{"formula": "defect complex of an oxygen vacancy and an added fluorine atom near the a-HfO2/a-InGaZnO4 heterointerface", "case": "1.1 Å into the amorphous HfO2 from interface 1", "xc": "hybrid DFT (HSE06)", "remark": "one site in one model; a nearby site is lower; a lower state of another sort isn't counted; a lower structure may be missing; includes a wider rearrangement of the stack; not checked against measurements", "fluorine binding energy with respect to interstitial F 5.5 Å into amorphous HfO2 (positive = bound), Fermi level at the valence-band maximum of amorphous InGaZnO4 [eV]": 3.09, "binding energy (positive if bound) relative to interstitial F 5.5 Å into the amorphous HfO2, Fermi level at mid-gap of amorphous InGaZnO4 [eV]": 3.09}